| formula | system | method | remark | intrinsic-atomic-orbital (IAO) charge of O (ground state) [e] |
|---|---|---|---|---|
| (001)-oriented monoclinic HfO2 on amorphous SiO2 | O atom (bonded to 4 Hf at 2.14 to 2.31 Å; 2.3 Å from the defect's centre; 5.2 Å into the monoclinic HfO2 from the interface) at an O vacancy (charge +1; spin moment 1 μB; 5.9 Å into the monoclinic HfO2 from the interface) in a stack | HSE06 | one small model of the interface | -0.81 |
| HfO2/SiO2 on Si(001) | O atom (bonded to 2 Si at 1.61 to 1.68 Å with an angle of 137°; 1.6 Å from the defect's centre; 0.2 Å into the Si from the Si/SiO2 interface at the channel's upper face) at a Si dangling bond (backed by two Si and one O) (charge +1; 1.0 Å into the Si from the Si/SiO2 interface at the channel's upper face) in a stack | HSE06 | one small model of the interface | -0.86 |
| amorphous Al2O3 film on a β-Ga2O3(-201) substrate | O atom (bonded to 3 Al at 1.73 to 2.15 Å; 4.5 Å from the defect's centre; 3.4 Å into the amorphous Al2O3 from the interface) at an O vacancy (charge 0; 2.6 Å into the amorphous Al2O3 from the interface) in a stack | HSE06 | one small model of the interface; the glass has partly ordered | -0.89 |
| nitrided SiO2 on Si(110) | added O atom (bonded to 2 Si at 1.61 to 1.64 Å with an angle of 140°; 0.1 Å into the amorphous SiO2 from the interface) at an N dangling bond (backed by two Si) with O in place of the N (charge 0; 0.1 Å into the amorphous SiO2 from the interface) in a stack | HSE06 | one small model of the interface | -0.90 |